Simulation summary

1. MgCo2(PO4)2 (P21/c), temperature: 300 K: r2SCAN+U frequency below which heat is carried in 100 nm grains (50%) 79 cm-1, frequency below which heat is carried in 100 nm grains (90%) 199 cm-1
2. intermetallic MgCuSn (F-43m): DFT-r2SCAN rms displacement along one axis at 0 K (Mg) 0.060 Å, rms displacement along one axis at 0 K (Cu) 0.045 Å, rms displacement along one axis at 0 K (Sn) 0.038 Å